Calculated properties

When Fe2RuGe (Pmmm) is calculated with HSE06, the calculated band gap is 0.00 eV.
When chalcopyrite Ga0.5Al0.5P is calculated with r2SCAN shifted to the HSE06 gap, the refractive index at long wavelengths is 2.84, the electronic permittivity is 8.05, the refractive index at 589 nm is 3.06, the birefringence at long wavelengths is 0.003, the birefringence at 589 nm is 0.005 and the onset of direct absorption at 1 per μm is 3.37 eV.
When Cs3PuO4(OH)2·3H2O (C2/c) is calculated with r2SCAN+U, the site moments (Pu) is 0.96 μB.
When C13H10N2O6S (P-1) is calculated with r2SCAN+rVV10, the electron effective mass is 6.50 electron masses.
We ran HSE06 on SrAg3Mn4O12 (Im-3) and found that its calculated gap of one spin is 2.20 eV.
When CsAg3HfS4 (P-43m) is calculated with r2SCAN+rVV10, the electrons per atom (filled shells, Cs 5p) is 6.0, the band centre from the valence band top (filled shells, Cs 5p) is -7.67 eV, the electrons per atom (filled shells, Ag 4d) is 9.8, the band centre from the valence band top (filled shells, Ag 4d) is -3.09 eV, the electrons per atom (filled shells, Hf 5d) is 2.9 and the electrons per atom (filled shells, S 3p) is 4.8.
We ran r2SCAN with spin–orbit coupling on Cs2P3Se6 (P21/c) and found that its valence spin splitting is 0.00 meV, its valence spin splitting coefficient α is 0.00 eV Å, its conduction spin splitting is 0.00 meV and its conduction spin splitting coefficient α is 0.00 eV Å.
When Li5(PO4)F2 (Amm2) is calculated with r2SCAN, the hole mass (along b) is 1.3 m_e, the hole mass (along c) is 8.8 m_e and the hole mass (along a) is 19 m_e.